Simulation summary

LiYW2O8 in P2/c by r²SCAN → theoretical density 6.73 g/cm^3, decomposition energy ΔE_d (compound minus competing phases) -13 meV atom⁻¹, E_coh per atom 6.45 eV per atom; vs measured: density 6.73 g/cm³ (wolframite type, single crystal)
WTeSe in R3m, No. 160 by r²SCAN+D4 → theoretical density 9.30 g/cm^3, decomposition energy ΔE_d (compound minus competing phases) 48 meV atom⁻¹
WMn2B2 in Amm2 by r²SCAN → theoretical density 10.32 g/cm^3, decomposition energy ΔE_d (compound minus competing phases) 78 meV atom⁻¹, E_coh per atom 5.69 eV per atom, total density of states (TDOS) at E_F 0.36 per eV per atom
Li2La2Ti3O10 in I4/mmm by r²SCAN → theoretical density 5.06 g/cm^3, decomposition energy ΔE_d (compound minus competing phases) 15 meV atom⁻¹, E_coh per atom 6.50 eV per atom
Li2MnSe2 in R-3m, No. 166 by r²SCAN+rVV10 → theoretical density 3.61 g/cm^3, E_coh per atom 3.57 eV per atom
BaSrMn4P4 in P4/mmm, No. 123 by r²SCAN → theoretical density 4.60 g/cm^3, decomposition energy ΔE_d (compound minus competing phases) -7 meV atom⁻¹, E_coh per atom 4.05 eV per atom
NaNO3 in C2/c by r²SCAN → theoretical density 2.22 g/cm^3, E_coh per atom 3.85 eV per atom; vs measured: NaNO3 (R-3c): density 2.26 g/cm³ (293 to 298 K), cohesive energy 1795.4 kJ/mol (enthalpy of atomisation at 298 K)
LaAlN2 in I-42d by r²SCAN+rVV10 → theoretical density 5.77 g/cm^3, decomposition energy ΔE_d (compound minus competing phases) 169 meV atom⁻¹, E_coh per atom 5.88 eV per atom